1. Ba2WRe2O12 in P-1: r2SCAN formation energy from the elements -2.41 eV atom⁻¹
2. Lu2O2Te in Pnma: HSE06 calculated bandgap 2.76 eV
3. ScZr3C3N in P4/mmm: r2SCAN formation energy from the elements -1.26 eV atom⁻¹
4. Ba2ScInSnO3 in P4/nmm: r2SCAN formation energy from the elements -2.40 eV atom⁻¹
5. HgAl2Te4 in I-4, interstitial Ag: r²SCAN+rVV10 change in cell volume induced by one extra silver atom 33.2 Å³, ΔM_tot of the cell on adding one Ag atom 0.00 μ_B
6. Cs2Rb6K4Na2Si4Te3F24 in R-3m: r2SCAN total magnetic moment per atom 0.00 Bohr magnetons per atom
7. Zr2GaBi2Sb in P-4m2: r2SCAN bulk modulus B 89 GPa
8. Hf3NiAl8 in C2/m, slab: large: r2SCAN r²SCAN ΔE_ads(H) -0.72 eV, r²SCAN ΔE_ads(N) -2.01 eV, E_ads(H) − E_ads(N) (r2SCAN) 1.28 eV
9. Au5Al6O12 in P2/m, (1 3 -1)-oriented surface: r2SCAN work function 5.56 eV
10. Pa3ZrN4 in Cmmm, neutral vacant N site, nitrogen chemical potential at its upper limit: r2SCAN ΔE_f 4.45 eV
11. Hf5Sn2B8 in P-6m2: PBEsol cell volume per atom 12.3 A^3/atom
12. NaCaGeTeSe2 in C2/m: HSE06 calculated minimum vertical gap between the valence and conduction bands 2.81 eV, calculated band gap in the presence of spin-orbit coupling 2.64 eV
13. Ti4C3N in R-3m: r2SCAN density 5.03 g/cm3, formation energy with respect to competing phases 8 meV/atom, atomisation energy per atom 7.04 eV atom⁻¹, electronic density of states at the Fermi level N(E_F) 0.18 per eV per atom
14. Mg5Nb4O15 in P1: r2SCAN total magnetic moment per atom 0.00 Bohr magnetons per atom
15. TaV2O6 in P42/mnm, (1 0 1)-oriented surface: r2SCAN surface formation energy 1.11 J/m2
16. beta-Al2TiO5 in Cmcm: HSE06 calculated minimum vertical gap between the valence and conduction bands 5.02 eV